Calculated properties

Compound & Symmetry & Theory & Magnetic moment per atom [μ_B/atom] \\
\hline
rhombohedral InS$_2$Zr & #166 & r²SCAN & 0.00 \\
monoclinic GeMgO$_3$ & #12 & r²SCAN & 0.00 \\
Na2ReP2 & Ibam & r2SCAN+rVV10 & 0.00 \\
rhombohedral Bi$_3$Pb$_4$Rb & #166 & r²SCAN & 0.00 \\
La6RuPt & P21/m & r²SCAN & 0.14 \\
NbReSi & P-62m & r²SCAN & 0.00 \\
orthorhombic InNaO$_6$Ti$_2$ & #26 & r²SCAN & 0.00 \\
K3Ba3AsP2 & Imm2 & r2SCAN+rVV10 & 0.00 \\
Li3GaF6 & C2/m & r²SCAN & 0.00 \\
triclinic Br$_2$LiO$_4$Sb$_3$ & #1 & r²SCAN & 0.00 \\
orthorhombic N$_3$NbTi$_2$ & #71 & r²SCAN & 0.00 \\
monoclinic AuBa$_6$InN$_2$ & #8 & GGA-PBEsol & 0.00 \\
monoclinic La$_2$O$_6$S & #15 & r²SCAN & 0.00 \\
hexagonal HgPt$_3$Tl$_2$ & #191 & r2SCAN+rVV10 & 0.00 \\
rhombohedral Au$_3$Bi$_2$Rb$_3$ & #166 & r²SCAN & 0.00 \\
orthorhombic F$_4$OOs & #19 & r2SCAN+rVV10 & 0.00 \\
monoclinic Ga$_2$K$_5$Na$_5$O$_8$ & #4 & r²SCAN & 0.00 \\
rhombohedral O$_6$TeZn$_3$ & #146 & HSE & 0.00 \\
orthorhombic AuPdTa & #62 & r²SCAN & 0.00 \\
Cs4TeS5 & Pmn21 & r2SCAN+rVV10 & 0.00 \\
GeWO4 & Cc & r2SCAN+D4 & 0.00 \\
rhombohedral AlClLa$_2$ & #166 & r2SCAN+rVV10 & 0.00 \\
orthorhombic CsLi$_2$Sb & #59 & r²SCAN & 0.00 \\
orthorhombic CHf$_3$NO & #44 & GGA-PBE & 0.00 \\
monoclinic F$_4$Li$_8$O$_5$Ta$_2$ & #10 & r2SCAN+rVV10 & 0.00 \\
monoclinic H$_3$KNa$_2$ & #12 & r2SCAN+rVV10 & 0.00 \\
triclinic FHgO$_3$S & #2 & r2SCAN+D4 & 0.00 \\
cubic CaH & #225 & r²SCAN & 0.00 \\
orthorhombic RhSi$_3$Th$_2$ & #44 & r²SCAN & 0.00 \\
tetragonal AsBSi$_2$ & #122 & r²SCAN & 0.00 \\
trigonal Bi$_3$S$_2$Te & #164 & r2SCAN+rVV10 & 0.00 \\
monoclinic O$_6$ReV & #5 & r2SCAN+rVV10 & 0.00 \\